DFT results

| crystal | system | functional | remark | Arrhenius parameter E_a for the rate constant from the adsorbed state at 250 °C [eV] | base-10 logarithm of the unimolecular rate constant from the adsorbed state in s⁻¹ at 250 °C | common logarithm of the rate coefficient for the reverse process (per second) at 250 °C | log10 γ (γ = reaction probability per collision) at 250 °C |
|---|---|---|---|---|---|---|---|
| amorphous HfO2 with 6.7 OH per nm² | reaction O-H* + HfCp(NMe2)3 → O-Hf(C5H5)(NMe2)2* + HNMe2 (HfCp(NMe2)3 = (cyclopentadienyl)tris(dimethylamido)hafnium) at a full inhibitor layer of 1,2,4-triazole (bound by triazole + OH* → C2H2N3* + H2O; 4.2 per nm²), less one molecule per cell,, 1.19 nm² cell, gas at 10 Pa | transition-state theory on rev-vdW-DF2//r²SCAN+rVV10 | not checked against measurements; a surface atom is drawn up, over an unknown barrier; from a constrained structure, not a true saddle; one patch of a glass that a learned potential made; the top may be a constrained point on the way into the layer; with estimated vibrations | 1.28 | -3.1 | 2.5 | -14.9 |